DFT results

gaseous Fe(O2CH)2⁻, quartet, rearranged, anion of: bis(formato)iron
functional: ωB97X-D3(BJ)
closest Fe-O distance: 1.903 angstrom

gaseous Fe(dmap)3, dmap: 1-dimethylamino-2-propoxo
functional: PBE0-D3(BJ)
shortest Fe-O distance, centre to ligand: 1.831 angstrom
r$_{max}$(Fe–O), central atom to ligand: 1.880 angstrom
shortest Fe-N distance, centre to ligand: 2.238 angstrom
r$_{max}$(Fe–N), central atom to ligand: 3.712 angstrom
IAO charge on the central Fe: 1.71 e
QTAIM charge on the central Fe: 1.81 e